Simulation summary

Cl replacing N at the (10-12) twin boundary in TaN with the WC structure, substituting on the most open N site, one solute atom per 0.69 nm² by r²SCAN (remark: not checked against measurements) → segregation energy from a substitutional site in bulk TaN (negative if bound) -2.67 eV